At the DFT-PBE level, SrInAs in P3m1 shows an energy of formation of -0.8 eV per atom.